Calculated properties

Crystal; Space group; System; Functional; Remark; Result
tetragonal titanium aluminum nitride TiAlN₂; I4₁/amd; silicon hopping between interstitial positions, an ordered alloy; r2SCAN meta-GGA; "not checked against measurements; a lower, disordered structure isn't counted"; "migration barrier (along [100]) 1.38 eV; migration barrier (in all three dimensions) 1.42 eV; solution energy at the highest saddle (against bulk Si) 10.91 eV"
TiN; Fm-3m; Au migration by the vacancy mechanism, on N's site, paired with a vacancy of N; PBEsol on r²SCAN geometries; "not checked against measurements; activation energies built on it missed their lab check"; "migration barrier (in all three dimensions) 3.49 eV; top of the highest hop in which the guest moves (above the lowest guest-vacancy pair) 2.27 eV"
hexagonal titanium aluminum nitride Ti₂AlN; P6₃/mmc; silicon diffusion via vacancies, on Al's site, paired with a vacancy of Al; PBEsol on r²SCAN geometries; "not checked against measurements; activation energies built on it missed their lab check"; "migration barrier (within the (001) plane) 0.81 eV; top of the highest hop in which the guest moves (above the lowest guest-vacancy pair) 0.66 eV"
rock salt ZrN; Fm3̄m; hydrogen hopping between interstitial positions, path: the lowest for long-range travel; r2SCAN meta-GGA; not checked against measurements; "migration barrier 1.32 eV; migration volume (positive if pressure raises the barrier) 2.1 Å³; slope of the migration barrier with tensile biaxial strain in the (001) plane (minimum over orientations) -145 meV/%; slope of the migration barrier with tensile biaxial strain in the (001) plane (maximum over orientations) -8 meV/%; slope of the migration barrier with tensile strain under uniaxial stress along [100] (minimum over orientations) -60 meV/%; slope of the migration barrier with tensile strain under uniaxial stress along [100] (maximum over orientations) 53 meV/%"
fluorite-type CoSi₂; -; migration of the B(Si)–V(Si) pair, path: the lowest for long-range travel; DFT (PBEsol); not checked against measurements; migration barrier 1.27 eV
cubic RuAl intermetallic; Pm3̄m; silicon diffusion via vacancies, on Al's site, paired with a vacancy of Al; PBEsol on r²SCAN geometries; "not checked against measurements; a structure wasn't relaxed in its final electronic state; an upper bound; activation energies built on it missed their lab check"; "migration barrier (in all three dimensions) 3.15 eV; top of the highest hop in which the guest moves (above the lowest guest-vacancy pair) 2.83 eV"
zinc blende GaP; F4̄3m; sodium hopping between interstitial positions, path: the lowest for long-range travel, charge +1; DFT (PBEsol); not checked against measurements; migration barrier 1.05 eV
tetragonal Ti₂CN; I4₁/amd; copper hopping between interstitial positions, an ordered alloy; RPBE on r²SCAN geometries; not checked against measurements; "migration barrier (along [100]) 1.35 eV; migration barrier (in all three dimensions) 1.49 eV; solution energy at the highest saddle (against bulk Cu) 7.82 eV"
Al vacancy on Al-terminated θ-CuAl2(001); -; ideal cut, lowest-energy termination; r2SCAN meta-GGA; this method missed its lab check on pure metals' adatoms; "migration barrier 0.62 eV; activation energy of diffusion, formation plus migration (stoichiometric crystal at 300 °C) 1.34 eV"
orthorhombic nickel silicide Ni₂Si; Pnma; Si_Ni–V_Ni defect complex; DFT (PBEsol); the same calculation in r2SCAN missed its lab check on diffusion in compounds; "migration barrier (along a) 1.48 eV; activation energy of diffusion, formation plus migration (along a, stoichiometric crystal at 300 °C) 4.43 eV; migration barrier counted from the lowest metastable state on its path (along a) 1.25 eV; migration barrier (along b) 1.41 eV; activation energy of diffusion, formation plus migration (along b, stoichiometric crystal at 300 °C) 4.36 eV; migration barrier counted from the lowest metastable state on its path (along b) 0.95 eV"
bcc Nb; -; migration of the Mo(Nb)–V(Nb) pair, path: the lowest for long-range travel; RPBE; an unconfirmed saddle; migration barrier 1.11 eV
monoclinic Ga₂O₃; -; hydrogen hopping between interstitial positions, path: the lowest for long-range travel along one line, charge +1; r2SCAN meta-GGA; not checked against measurements; "migration barrier 0.34 eV; migration volume (positive if pressure raises the barrier) -2.6 Å³; slope of the migration barrier with tensile biaxial strain in the (001) plane 18 meV/%; slope of the migration barrier with tensile strain under uniaxial stress along [100] 8 meV/%"
cubic titanium carbide TiC; Fm3̄m; manganese hopping between interstitial positions; RPBE on r²SCAN geometries; not checked against measurements; "migration barrier (in all three dimensions) 0.50 eV; solution energy at the highest saddle (against bulk Mn) 6.46 eV"
face-centered cubic Au; -; migration of the Pt(Au)–V(Au) pair, path: the lowest for long-range travel; r2SCAN meta-GGA; -; migration barrier 1.07 eV
bixbyite In₂O₃; -; carbon hopping between interstitial positions, path: the lowest for long-range travel, charge +4; r2SCAN meta-GGA; not checked against measurements; migration barrier 1.77 eV
monoclinic ordered Hf₀.₅Zr₀.₅O₂; Pc; bromine hopping between interstitial positions, an ordered alloy, path: the lowest for long-range travel along one line, charge +1; r2SCAN meta-GGA; not checked against measurements; migration barrier 1.13 eV
diamond-cubic Ge; Fd-3m; W migration by the interstitial mechanism, path: the lowest for long-range travel, charge 0; DFT (PBEsol); a change of spin could lower the barrier; migration barrier 0.84 eV
cubic Al₃Sc intermetallic; Pm3̄m; ruthenium diffusion via vacancies, on Al's site, paired with a vacancy of Al; r2SCAN meta-GGA; "not checked against measurements; activation energies built on it missed their lab check"; "migration barrier (in all three dimensions) 2.03 eV; top of the highest hop in which the guest moves (above the lowest guest-vacancy pair) 2.03 eV"
diffusion of the Al vacancy along the coincidence interface of NiAl(110) with Ru(0001); -; matched at 8:15 surface cells, rotated by 30°, Ru strained by -0.2% and -2.2%; r2SCAN meta-GGA; "this method missed its lab check; an idealized interface"; "migration barrier (along [001]) 1.60 eV; migration barrier (along [1-10]) 1.85 eV; migration barrier in the easiest direction minus the bulk's -0.39 eV; migration barrier in the easiest direction minus the bulk's, plus the segregation energy -0.89 eV"
niobium adatom on the C40 NbSi₂(112̄0) face terminated by both niobium and silicon; -; ideal cut, lowest-energy termination; DFT (PBEsol); "the same calculation in r2SCAN missed its lab check on pure metals' adatoms; a lower path may exist; this ideal face wouldn't be stable in equilibrium"; "migration barrier (across [001]) 2.32 eV; activation energy of diffusion, formation plus migration (across [001], stoichiometric crystal at 300 °C) 3.65 eV; migration barrier counted from the lowest metastable state on its path (across [001]) 1.60 eV"
Al self-interstitial migration along the CsCl-type IrAl Σ3[11̄0](112) STGB; -; -; RPBE; not checked against measurements; migration barrier (along [1-10]) 0.91 eV
wurtzite ZnO; P6₃mc; hafnium hopping between interstitial positions, path: the lowest for long-range travel within one plane, charge +4; r2SCAN meta-GGA; not checked against measurements; "migration barrier 1.96 eV; migration volume (positive if pressure raises the barrier) -0.5 Å³; slope of the migration barrier with tensile biaxial strain in the (001) plane 102 meV/%; slope of the migration barrier with tensile strain under uniaxial stress along [100] (minimum over orientations) 3 meV/%; slope of the migration barrier with tensile strain under uniaxial stress along [100] (maximum over orientations) 43 meV/%"
NiAl; Pm-3m; Li migration by the vacancy mechanism, on Ni's site, paired with a vacancy of Ni; r2SCAN meta-GGA; "not checked against measurements; an upper bound; activation energies built on it missed their lab check"; "migration barrier (in all three dimensions) 2.87 eV; top of the highest hop in which the guest moves (above the lowest guest-vacancy pair) 1.84 eV"
cubic hafnium nitride HfN; Fm3̄m; molybdenum hopping between interstitial positions; optB86b-vdW on r²SCAN geometries; not checked against measurements; "migration barrier (in all three dimensions) 1.46 eV; solution energy at the highest saddle (against bulk Mo) 11.92 eV"
hexagonal palladium silicide Pd₂Si; P6̄2m; point defect V(Pd); RPBE; "the same calculation in r2SCAN missed its lab check on diffusion in compounds; the crystal distorts easily, so it may depend on the cell"; "migration barrier (in the basal plane) 0.81 eV; activation energy of diffusion, formation plus migration (in the basal plane, stoichiometric crystal at 300 °C) 1.63 eV; migration barrier (along c) 0.70 eV; activation energy of diffusion, formation plus migration (along c, stoichiometric crystal at 300 °C) 1.53 eV"
rhombohedral calcium silicide CaSi₂; R3̄m; V_Ca-V_Si divacancy; r2SCAN meta-GGA; "this method missed its lab check on diffusion in compounds; uses lower magnetic states in which it wasn't relaxed"; "migration barrier (in the basal plane) 0.46 eV; activation energy of diffusion, formation plus migration (in the basal plane, stoichiometric crystal at 300 °C) 2.63 eV"
V_Cu on the Al–Cu-terminated C2/m CuAl(100) surface; -; ideal cut, lowest-energy termination, cell with β = 125°; RPBE; "the same calculation in r2SCAN missed its lab check on pure metals' adatoms; this ideal face wouldn't be stable in equilibrium"; migration barrier (along [0-10]) 0.86 eV
AuAl; P21/m; Al on Au's site paired with one Au vacancy, cell with β = 92°; DFT (PBEsol); "the same calculation in r2SCAN missed its lab check on diffusion in compounds; a lower path may exist"; "migration barrier (along b) 0.74 eV; activation energy of diffusion, formation plus migration (along b, stoichiometric crystal at 300 °C) 2.46 eV; migration barrier counted from the lowest metastable state on its path (along b) 0.65 eV"
the Al adatom on Al-terminated Cmmm Al2Ti(110); -; ideal cut, lowest-energy termination, with the a axis shorter than b; RPBE; "the same calculation in r2SCAN missed its lab check on pure metals' adatoms; uses lower magnetic states in which it wasn't relaxed; this ideal face wouldn't be stable in equilibrium"; "migration barrier (along [001]) 0.68 eV; migration barrier (across [001]) 0.91 eV"
orthorhombic molybdenum nitride MoN; Pnma; cobalt hopping between interstitial positions, axes b < c < a; HSE06 on r²SCAN geometries; "not checked against measurements; the perfect host can distort, which makes this less sure; a hybrid on so coarse a k-mesh is unreliable in a metal"; migration barrier (along [010]) 3.04 eV
cubic W; Im3̄m; aluminum diffusion via vacancies, on W's site, paired with a vacancy of W; r2SCAN meta-GGA; not checked against measurements; "migration barrier (in all three dimensions) 2.12 eV; top of the highest hop in which the guest moves (above the lowest guest-vacancy pair) 0.69 eV; solute-vacancy binding energy (positive if they attract) 0.24 eV"
tetragonal hafnium silicide Hf₂Si; I4/mcm; point defect V(Si); DFT (PBEsol); the same calculation in r2SCAN missed its lab check on diffusion in compounds; "migration barrier (along c) 1.64 eV; activation energy of diffusion, formation plus migration (along c, stoichiometric crystal at 300 °C) 4.22 eV"